GGA-PBE predicts that Cr$_{2}$Cs$_{3}$I$_{3}$Br$_{6}$ [#160] has a V/N of 39.4 Å³/atom. HISS predicts that chalcopyrite GaCuSe$_{2}$ [#122] has a theoretical bandgap energy E$_{g}$ from HISS of 1.88 eV and a theoretical difference between the lowest direct and fundamental band gaps (E$_{dir}$ − E$_{g}$) in HISS of 0.00 eV. When it is measured, the band gap is 1.7 eV (chalcopyrite, direct). HSEsol predicts that BeNaSb [#129] has a theoretical smallest direct gap of 1.06 eV and a ρ of 4.08 g/cm^3. In experiments on BeNaSb (Ni2In type, P63/mmc), the density is 3.71 g/cm³ (directly measured density). r²SCANh predicts that Cs2HfS3 [C2/m] has a net spin moment of 0.00 μB/atom. r²SCAN+rVV10 gives BaMg3Te4 [Ama2] a V/N of 35.4 Å³/atom. PBEsol, harmonic gives AgLuOSe [#129] a lowest non-acoustic phonon frequency at Γ using the PBEsol functional (negative values denote imaginary modes) of 27 1/cm, an ω$_{max}$(Γ) (PBEsol, no NAC) of 522 1/cm, a lowest phonon frequency at cell-doubling q-points (PBEsol, negative if imaginary) of -37 1/cm, a PBEsol frequency of the most unstable phonon mode (negative, or 0 if no mode is unstable) of -37 1/cm and a highest phonon frequency calculated with PBEsol of 586 1/cm. HSE gives AgCs$_{2}$F [#166] a theoretical smallest direct gap of 1.90 eV. r²SCAN predicts that La2FeCrO6 [P21/c] has a V/N of 11.9 Å³/atom. PET-MAD, by classical dynamics at 300 K predicts that Cr$_{3}$La$_{2}$O$_{12}$ [#21] (temperature: 1200) has a linear CTE at room temperature (MD, universal potential) of 2.8 ppm/K. r²SCAN+U predicts that Fe$_{5}$NaO$_{8}$ [#212] has a ρ of 4.73 g/cm^3 and an energy above the lowest-energy combination of other phases of -1 meV per atom. r²SCAN+rVV10 gives MgMoO3(SeO3) [P21] a net spin moment of 0.00 μB/atom. r²SCAN+rVV10 gives ZrBrCl [#62] a net spin moment of 0.00 μB/atom. diffusion Monte Carlo on cohesion (with LDA's fixed nodes, against r²SCAN+rVV10) gives Cs$_{2}$SbBr$_{5}$ [#107] a change in cohesive energy on going from DFT to diffusion QMC of -0.08 eV per atom. GGA-PBEsol gives W$_{2}$KO$_{6}$ [#123] a ΔE$_{f}$ of -2.25 eV per atom. r²SCAN+rVV10 predicts that MnSbO4 [I41md] has a magnetic energy difference ΔE = E$_{other}$ − E$_{FM}$ (lowest-energy other order) of 24.5 meV per magnetic atom. r²SCAN predicts that ordered Sn$_{0.1}$Ge$_{0.9}$ [#82] has a net spin moment of 0.00 μB/atom.